Simulation summary

Crystal  Space group  System  Functional  Remark  Result
Pb4SeTe3  Cmmm  -  PBEsol  -  calculated direct gap Eg,dir 0.307 eV
rhombohedral SnGe₆Pb  R3m  -  GFN1-xTB (tight binding)  -  average volume per atom 27 Å³ per atom
Ba2Ca2SiGeS8  Pm  -  MACE-MPA-0 (machine-learned potential)  -  average volume per atom 26 Å³ per atom
hexagonal SrTe  P6₃/mmc  at 4.5 GPa  optB88-vdW  without LO-TO splitting  highest phonon wavenumber at q = 0 (without LO–TO splitting) 183 cm^-1
tetragonal CuGa₅Te₈  P4̄2m  -  r2SCAN  -  E_f -0.4 eV per atom
tetragonal SrBr₂  P4₂/mnm  -  HSE06  -  calculated bandgap energy 5.6 eV
tetragonal Ba₂GeO₄  I4/mmm  +1% uniaxial deformation along [001]  PBEsol  -  lowest zone-center optical phonon frequency (negative if imaginary) 101.2 cm^-1
TiB3N4  Pm  -  r2SCAN+SOC  doubtful: it includes the strain energy of another functional's geometry  E_f -1.1 eV per atom
rhombohedral Cs₃TeO₃F₃  R3  -  MS0  -  effective mass of electrons 0.75 mₑ
monoclinic ordered Cd₀.₆Zn₀.₄S₀.₂Te₀.₈  Cm  biaxial ε∥ = -3.6%, (010) plane  HISS  -  calculated direct gap Eg,dir 2.080 eV; strain energy per atom 21.89 meV per atom; average in-plane stress (tensile positive) -3.258 GPa
trigonal TlPbGaBr₆  P3  -  r2SCAN  doubtful  directional harmonic mean hole mass ⟨1/mh*⟩⁻¹ 1.624 mₑ
MgZnO2  P-4m2  -  PBEsol  -  lowest zone-center optical phonon frequency (negative if imaginary) 111.1 cm^-1; Tr(κL)/3 at room temperature 31.10 W/m·K; κL perpendicular to c at room temperature 35.63 W/m·K; c-axis lattice thermal conductivity at room temperature 22.04 W/m·K; orientation-averaged phonon thermal conductivity at room temperature for isotopically pure material 33.24 W/m·K